| Compound | System | Functional | Remark | Result |
|---|---|---|---|---|
| amorphous InGaZnO4 (cooled at 270 K/ps) | O atom (bonded to 1 In, 1 Ga and 1 Zn; 3.69 Å from the defect) at an O vacancy holding one H (charge +1; as H on metal; the missing O was bonded to 1 In, 1 Ga and 2 Zn; nearest metals Ga at 1.9 Å, Zn at 2.0 Å, In at 2.1 Å, Zn at 2.6 Å and Ga at 3.5 Å) | HSE06 on r2SCAN geometries | such values missed their lab check; a learned potential made the glass | nuclear quadrupole coupling constant C_Q of ¹⁷O 5.31 MHz |
| amorphous SiO2 surface with an OH density of 4.1 nm⁻² | reaction Mo(cht)(CO)3 → Mo(cht)(CO)2* + CO (Mo(cht)(CO)3 = tricarbonyl(cycloheptatriene)molybdenum) at a full inhibitor layer of bis(dimethylamino)dimethylsilane (bound by SiMe2(NMe2)2 + H* → SiC4H12N* + C2H7N; 2.1 per nm²), less one molecule per cell,, 1.45 nm² supercell | r2SCAN+rVV10 | an unconfirmed saddle; one patch of a glass that a learned potential made; the reference layer relaxed to a lower form; the slab has a lower form | Mo–O distance of the forming or breaking bond in the activated complex 2.84 angstrom; Mo–C distance of the forming or breaking bond in the activated complex 3.23 angstrom |